C at the (11-21)[1-100] symmetric tilt grain boundary in hcp Ru, one solute atom per 0.84 nm²
functional: RPBE
remark: only its sign in r2SCAN was checked against measurements
solute-induced change in the work of separation per solute atom in the Rice-Wang model, solute staying where cleavage leaves it (negative = embrittling): -1.20 eV

Sb impurity at the Σ5 (210)[001] symmetric tilt grain boundary in face-centered cubic Cu, one solute atom per 0.86 nm²
functional: r²SCAN
remark: only its sign was checked against measurements
solute-induced change in the work of separation per solute atom in the Rice-Wang model, solute staying where cleavage leaves it (negative = embrittling): -1.43 eV
ΔW_sep per unit area, no solute redistribution after cleavage: -0.27 J/m^2

N at the Σ5 (001) twist grain boundary in fcc Ir, one solute atom per 0.74 nm²
functional: GGA-PBEsol
remark: only its sign in r2SCAN was checked against measurements
solute-induced change in the work of separation per solute atom in the Rice-Wang model, solute staying where cleavage leaves it (negative = embrittling): -2.06 eV

aluminum solute at the Σ9 (114)[11̄0] coincidence-site-lattice symmetric tilt boundary in bcc molybdenum, one solute atom per 0.84 nm²
functional: GGA-PBEsol
remark: only its sign in r2SCAN was checked against measurements
solute-induced change in the work of separation per solute atom in the Rice-Wang model, lowest-energy site on either fracture surface (negative = embrittling): -0.84 eV

Cl substituting for Al at the Σ5 (310)[001] symmetric tilt grain boundary in L12 Al3Sc, one solute atom per 1.06 nm²
functional: r²SCAN
remark: not checked against measurements
solute-induced change in the work of separation per solute atom in the Rice-Wang model, lowest-energy site on either fracture surface (negative = embrittling): -2.66 eV
ΔW_sep per unit area with the solute on its preferred fracture surface, at the most stable site: -0.40 J/m^2
surface binding energy of the solute with respect to a substitutional site in bulk Al₃Sc, most stable site on either fracture surface, negative for binding: -4.74 eV

Co substituting for Cu at the (101)[010] symmetric tilt grain boundary in θ-CuAl2, one solute atom per 0.92 nm²
functional: RPBE
remark: not checked against measurements; a lower structure of the clean boundary exists
solute-induced change in the work of separation per solute atom in the Rice-Wang model, lowest-energy site on either fracture surface (negative = embrittling): 0.18 eV

B segregated at the Σ3 (112)[11̄0] symmetric tilt grain boundary in fcc Rh, one solute atom per 0.71 nm²
functional: GGA-PBEsol
remark: only its sign in r2SCAN was checked against measurements
solute-induced change in the work of separation per solute atom in the Rice-Wang model, lowest-energy site on either fracture surface (negative = embrittling): 0.26 eV

B segregant at the Ta-terminated Ir(111)/WC-type TaN(0001) coincidence interface, one solute atom per 1.02 nm², matched at 16:13 surface cells, rotated by 13.9°, TaN strained by 2.7% and 2.7%
functional: r²SCAN
remark: this method missed its lab check; an idealized interface, with no sites tried inside the TaN; the host has moments that may be an artifact; the conductor would break within itself first
Rice-Wang change in cleavage work per impurity atom (negative when embrittling), impurity left on the TaN side of the cleaved interface: -0.29 eV
change in interfacial work of separation ΔW_sep per area, solute on the TaN side after fracture: -0.05 J/m^2

P-for-Ni substitution at the (101) twin interface in MnP-type NiSi, one solute atom per 1.01 nm²
functional: r²SCAN
remark: not checked against measurements; the fracture surfaces are metastable
solute-induced change in the work of separation per solute atom in the Rice-Wang model, lowest-energy site on either fracture surface (negative = embrittling): -1.65 eV
ΔW_sep per unit area with the solute on its preferred fracture surface, at the most stable site: -0.26 J/m^2
surface binding energy of the solute with respect to a substitutional site in bulk NiSi, most stable site on either fracture surface, negative for binding: -3.62 eV

Mo at the coincidence interface of Cu(111) with β-Si3N4(0001), one solute atom per 0.50 nm², matched at 9:1 surface cells, rotated by 0°, Si3N4 strained by -0.3% and -0.3%
functional: r²SCAN
remark: this method missed its lab check; an idealized interface, with no sites tried inside the Si3N4; the conductor would break within itself first; the fracture surfaces are metastable
free-surface minus interface segregation energy per solute atom (Rice-Wang, negative = embrittling), with the solute on the Cu fracture surface: 0.68 eV
ΔW_sep per unit area, solute staying with the Cu slab on separation: 0.22 J/m^2

antimony substituted for silicon at the (101) twin boundary in C54-structured TiSi₂, one solute atom per 0.80 nm², with a the shortest axis and c the longest
functional: r²SCAN
remark: not checked against measurements; the host has moments that may be an artifact
solute-induced change in the work of separation per solute atom in the Rice-Wang model, lowest-energy site on either fracture surface (negative = embrittling): -2.08 eV
ΔW_sep per unit area with the solute on its preferred fracture surface, at the most stable site: -0.41 J/m^2
surface binding energy of the solute with respect to a substitutional site in bulk TiSi₂, most stable site on either fracture surface, negative for binding: -1.78 eV

H interstitial at the NiSi₂(111)/3C-SiC(111) coincidence interface with both sides Si-terminated, one solute atom per 1.13 nm², matched at 9:13 surface cells, rotated by 13.9°, SiC strained by 2.9% and 2.9%
functional: RPBE
remark: the same calculation in r2SCAN missed its lab check; an idealized interface, with no sites tried inside the SiC; the conductor would break within itself first
Rice-Wang change in cleavage work per impurity atom (negative when embrittling), impurity left on the NiSi₂ side of the cleaved interface: -0.70 eV